MgHg2ZnSe4 (R3m), +2.4% uniaxial strain along [0001], other dimensions held by r2SCAN → frequency of the lowest Γ-point optical mode (negative values denote imaginary frequencies) 20.84 cm-1
GeC (P-6m2), -3% biaxial strain in the (0001) plane by GFN1-xTB (tight binding) → V/N 12 Å3/atom
C1 Ge2 Si5 (I4̄2m), [110]–[001] shear strain: +2.25% by rSCAN → calculated smallest direct gap 0.483 eV
Be1 Cd1 O2 (I4̄2d), under 1.5 GPa pressure by r2SCAN (remark: without LO-TO splitting) → maximum zone-center phonon frequency (no LO-TO splitting) 694 cm-1
N1 Sc1 Ti1 (P6̄m2) by RPA@r2SCAN → formation energy per atom -1.2 eV per atom
ZrZnSn2 (P4/mmm) by optB88-vdW → density of states within about 0.2 eV of the Fermi energy 0.575 states/eV per atom, average vF 6.494 10⁵ m/s
Bi1 Ga3 Se6 (Pm) by r2SCAN+D3(BJ) → density ρ 5.777 g/cc, average nearest-neighbor distance ⟨dNN⟩ 2.449 Å, a 6.842 Å, unit cell dimension b 3.880 Å, cell parameter along the c axis 9.953 Å, angle between the a and c axes of the conventional cell 104.0 °
Cl6 Mg1 V2 (C2/m) by rVV10 (remark: not the ground state; doubtful) → me* 1.37 m_0